Calculated properties

When NbLiSe$_3$ [#167] (at p = 2 GPa) is calculated with r2SCAN, the electronic DOS in a window of about ±0.2 eV centered on the Fermi energy is 0.129 states/eV per atom. We ran PET-OMat-S (machine-learned potential) on cotunnite (lead chloride) (+3% (001) biaxial strain) and found that its strain energy is 5.980 meV per atom and its mean biaxial stress (tension positive) is 1.062 GPa.